Computed values

Ga4PAs2Sb (space group P1), P1 order with 60% unlike pairs | SCAN (remark: doubtful: it includes the strain energy of another functional's geometry) | ΔE relative to the Cm configuration: -0.755 meV/atom